HSE predicts that a neutral Al_Hf center in rhombohedral Hf2RuAl3 (space group R-3m) (supercell of 24 atoms) has an average DOS within approximately ±0.4 eV of the Fermi level of 0.521 states/eV per atom.
r2SCAN+SOC predicts that Sn4Sb3Te (space group Cmmm) has an average DOS within approximately ±0.4 eV of the Fermi level of 0.458 states/eV per atom.
r²SCAN gives a neutral V_Si center (site 1 of 3) in triclinic MoSiC2 (space group P1) (supercell of 24 atoms) an average DOS within approximately ±0.4 eV of the Fermi level of 0.414 states/eV per atom.
HSE12 predicts that Si substituting for Au in L10 AuCu (space group P4/mmm) (1 in 16) (remark: doubtful: it relaxed to a cell whose proportions differ from the given one's by over 8%) has an average DOS within approximately ±0.4 eV of the Fermi level of 0.216 states/eV per atom.
r²SCAN predicts that a La_Ba center in tetragonal BaPt4Si4 (space group I4/m) (1 of 4 replaced) has an average DOS within approximately ±0.4 eV of the Fermi level of 0.295 states/eV per atom.
HSE12s predicts that a neutral V_Sn center in tetragonal Ti2Ir2Sn (space group P4/mbm) (supercell of 30 atoms) has an average DOS within approximately ±0.4 eV of the Fermi level of 0.381 states/eV per atom.
r²SCAN gives tetragonal Nb2S (space group P4/nmm) an average DOS within approximately ±0.4 eV of the Fermi level of 0.542 states/eV per atom.
GGA-PBEsol predicts that an Au_Cu center (site 2 of 3) in orthorhombic AgCu7 (space group Fmmm) (1 of 28 replaced) has an average DOS within approximately ±0.4 eV of the Fermi level of 0.296 states/eV per atom.
HSE predicts that a Be_Pd center in tetragonal TaPd (space group P4/nmm) (1 of 16 replaced) has an average DOS within approximately ±0.4 eV of the Fermi level of 0.409 states/eV per atom.
r²SCAN predicts that cubic CaLaCo4 (space group F-43m) has an average DOS within approximately ±0.4 eV of the Fermi level of 0.994 states/eV per atom, a spin polarization around the Fermi energy of -69.03 % and a maximum spin magnetic moment on a single atom of 1.573 μ_B.
GGA-PBEsol predicts that a neutral v_Pt center (site 4 of 5) in tetragonal VCoPt14 (space group P4/mmm) (supercell of 32 atoms) has an average DOS within approximately ±0.4 eV of the Fermi level of 1.196 states/eV per atom, a spin polarization around the Fermi energy of -9.18 %, a total spin moment m_s of the cell of 5.832 μ_B and a maximum spin magnetic moment on a single atom of 2.004 μ_B.
DFT-LDA predicts that a Si_Pt center in NiAs-type PtSn (1 of 16 replaced) has an average DOS within approximately ±0.4 eV of the Fermi level of 0.406 states/eV per atom.
HISS gives a neutral Sn vacancy in V3Sn (space group P4/mmm) (32-atom cell) an average DOS within approximately ±0.4 eV of the Fermi level of 0.564 states/eV per atom.
r²SCAN predicts that hexagonal Mg3Ru3Ga2B (space group P-62m) has an average DOS within approximately ±0.4 eV of the Fermi level of 0.509 states/eV per atom.
vdW-DF3-opt1 gives a Ta_Hf center in monoclinic hafnium tritelluride (space group P21/m) (1 of 8 replaced) an average DOS within approximately ±0.4 eV of the Fermi level of 0.295 states/eV per atom.
HSE gives rhombohedral Sc2TeSe (space group R3m) an average DOS within approximately ±0.4 eV of the Fermi level of 0.334 states/eV per atom.
r2SCAN+D3(BJ) predicts that a neutral V_W center (next to 4 S and 2 Se) in monoclinic TaW3S7Se (space group Pm) (supercell of 24 atoms) has an average DOS within approximately ±0.4 eV of the Fermi level of 0.360 states/eV per atom.
r2SCAN+rVV10 predicts that a La_Ti center in L10 titanium aluminide (1 of 16 replaced) has an average DOS within approximately ±0.4 eV of the Fermi level of 0.819 states/eV per atom.
r²SCAN gives a neutral V_Co center (next to 12 Co) in cubic TiCo7 (space group Fm-3m) (supercell of 32 atoms) (remark: doubtful) an average DOS within approximately ±0.4 eV of the Fermi level of 0.615 states/eV per atom, a spin polarization around the Fermi energy of -62.49 %, a total spin moment m_s of the cell of 40.57 μ_B and a maximum spin magnetic moment on a single atom of 2.022 μ_B.
DFT-LDA gives hexagonal Nb2Mn3Rh (space group P63/mmc) an average DOS within approximately ±0.4 eV of the Fermi level of 1.110 states/eV per atom.
GGA-PBEsol predicts that a neutral Ca_Pt center (next to 2 Ca and 5 La) in orthorhombic CaLa3Pt2 (space group Pmc21) (supercell of 24 atoms) has an average DOS within approximately ±0.4 eV of the Fermi level of 0.991 states/eV per atom.
r²SCAN gives a neutral Ni vacancy (next to 12 Ni) in CoNi3 (space group P-6m2) (36-atom cell) an average DOS within approximately ±0.4 eV of the Fermi level of 1.142 states/eV per atom, a spin polarization around the Fermi energy of -73.21 % and a maximum spin magnetic moment on a single atom of 1.965 μ_B.
WC gives HfAu4Hg (space group C2/m) an average DOS within approximately ±0.4 eV of the Fermi level of 0.331 states/eV per atom.
GGA-PBEsol gives a neutral La_i center in triclinic La3Ag3In (space group P-1) (supercell of 28 atoms) an average DOS within approximately ±0.4 eV of the Fermi level of 0.980 states/eV per atom.
WC predicts that a neutral Ge interstitial in Cu2Ge (space group P4/nmm) (24-atom cell) has an average DOS within approximately ±0.4 eV of the Fermi level of 0.290 states/eV per atom.
r²SCAN gives cubic SrCdNi6O8 (space group Pm-3) an average DOS within approximately ±0.4 eV of the Fermi level of 0.336 states/eV per atom and an E_mix (ref. CdNi3O4 and SrNi3O4, both Pm-3n) of -7.247 meV per atom.
OFR2 predicts that a K_Sr center (site 3 of 3) in orthorhombic Sr3CaFe4O12 (space group Amm2) (1 of 6 replaced) has an average DOS within approximately ±0.4 eV of the Fermi level of 0.253 states/eV per atom, a spin polarization around the Fermi energy of -31.00 % and a maximum spin magnetic moment on a single atom of 2.603 μ_B.
DFT-LDA gives a neutral Zn_Ga center in tetragonal Zn3GaO4 (space group I-42m) (supercell of 32 atoms) an average DOS within approximately ±0.4 eV of the Fermi level of 0.088 states/eV per atom.
HSE predicts that a neutral V_Pd center in monoclinic PdCuTe4 (space group P2/m) (supercell of 24 atoms) (remark: doubtful: the cells may differ in a second way, such as a distortion that only some of them made, so their differences needn't come from the stated change) has an average DOS within approximately ±0.4 eV of the Fermi level of 0.376 states/eV per atom.
optB86b-vdW gives tetragonal GeSiC (space group I-4m2) an average DOS within approximately ±0.4 eV of the Fermi level of 0.139 states/eV per atom.
GGA-PBEsol predicts that a neutral Ta_Fe center in tetragonal TaFe2Ni9 (space group P4/mmm) (supercell of 48 atoms) has an average DOS within approximately ±0.4 eV of the Fermi level of 0.709 states/eV per atom, a spin polarization around the Fermi energy of -50.42 %, a total spin moment m_s of the cell of 33.28 μ_B and a maximum spin magnetic moment on a single atom of 3.058 μ_B.
GGA-PBEsol predicts that a neutral Co_Zn center in orthorhombic CoZnSnO4 (space group Imma) (supercell of 28 atoms) has an average DOS within approximately ±0.4 eV of the Fermi level of 0.500 states/eV per atom, a spin polarization around the Fermi energy of -78.39 %, a total spin moment m_s of the cell of 15.02 μ_B and a maximum spin magnetic moment on a single atom of 2.540 μ_B.